Compound & Symmetry & Functional & Remark & Result \\
\hline
Ge$_{2}$Te$_{3}$ & No. 162 & r²SCAN+D4 & - & E$_{form}$ -0.03 eV per atom \\
BiLiO$_{6}$Si$_{2}$ & No. 15 & the study of doping limits (r²SCAN, against HSE06's band edges) & - & n-type dopability limit below the conduction-band minimum (CBM) 1.53 eV; p-type doping limit above the VBM 1.20 eV \\
C$_{3}$Cr$_{2}$Er$_{2}$ & No. 12 & r2SCAN & 4f levels left out & theoretical band gap 0.00 eV \\
V3GaN & Cmcm & r2SCAN & the magnetic order is undecided & largest atom-resolved magnetic moment 0.51 Bohr magnetons; magnetization 0.00 T; abs(P(E$_{F}$)) 0.00 %; energy of the lowest non-ferromagnetic order relative to the ferromagnetic state -4 meV per magnetic atom \\
CoGe$_{3}$Zr & No. 57 & r2SCAN & - & surface energy of the most stable facet and termination 1.20 J m-2; work function Φ for the most stable facet and termination 4.56 eV \\
O$_{7}$Sc$_{2}$Ti$_{2}$ & No. 12 & HSE06 & - & E$_{form}$ -3.46 eV per atom \\
O$_{8}$Si$_{2}$V$_{3}$ & No. 64 & r²SCAN+rVV10 & - & E$_{form}$ -2.81 eV per atom \\
GeRuSr & No. 129 & r2SCAN & - & net magnetization 0.00 μB per atom \\